DFT results

Task: estimate the GW (G0W0@r2SCAN) result for MgZn₄SSe₄ in R3m.
Answer: computed lowest direct band-gap energy E_dir 2.856 eV